DFT results

1. TiNbRu2 (space group Fm-3m): optB88-vdW formation energy -0.45 eV atom⁻¹